DFT results

Calculations on VWAsP (Pmn21) with r²SCAN yield a stiffness matrix element C44 of 152 GPa, a stiffness matrix element C55 of 90.8 GPa and a stiffness matrix element C66 of 165 GPa.

With r2SCAN+rVV10, we obtain for C10H10N2O3 (P-1) a stiffness matrix element C44 of 10.1 GPa, a stiffness matrix element C55 of 12.3 GPa, a stiffness matrix element C66 of 8.0 GPa, a stiffness matrix element C14 of 0.0 GPa, a stiffness matrix element C15 of 3.7 GPa and a stiffness matrix element C16 of -8.8 GPa.

With r2SCAN+rVV10, we obtain for C24H32CuN4O6 (P-1) a stiffness matrix element C44 of 9.4 GPa, a stiffness matrix element C55 of 4.6 GPa, a stiffness matrix element C66 of 6.8 GPa, a stiffness matrix element C14 of 0.5 GPa, a stiffness matrix element C15 of -3.9 GPa and a stiffness matrix element C16 of -4.5 GPa.

Calculations on Sr3Cr2O6 (I4/mmm) with r2SCAN+U yield a stiffness matrix element C11 of 240 GPa, a stiffness matrix element C12 of 93.2 GPa, a stiffness matrix element C13 of 64.5 GPa, a stiffness matrix element C33 of 212 GPa, a stiffness matrix element C44 of 52.4 GPa and a stiffness matrix element C66 of 99.1 GPa.

Calculations on Mg2Ga6Sn (Imm2) with r²SCAN yield a stiffness matrix element C44 of 34.8 GPa, a stiffness matrix element C55 of 15.1 GPa and a stiffness matrix element C66 of 23.9 GPa.

Calculations on TiAgZn6 (P4/mmm) with r²SCAN yield a stiffness matrix element C11 of 178 GPa, a stiffness matrix element C12 of 51.4 GPa, a stiffness matrix element C13 of 86.2 GPa, a stiffness matrix element C33 of 142 GPa, a stiffness matrix element C44 of 67.8 GPa and a stiffness matrix element C66 of 32.1 GPa.

Calculations on SrTi(PO4)2 (C2/c) with r²SCAN yield a stiffness matrix element C11 of 95.5 GPa, a stiffness matrix element C12 of 51.3 GPa, a stiffness matrix element C13 of 27.5 GPa, a stiffness matrix element C22 of 212 GPa, a stiffness matrix element C23 of 68.6 GPa and a stiffness matrix element C33 of 136 GPa.

Calculations on C14H11N3S2 (P-1) with r2SCAN+rVV10 yield a stiffness matrix element C45 of 0.1 GPa, a stiffness matrix element C46 of 0.7 GPa and a stiffness matrix element C56 of -0.7 GPa.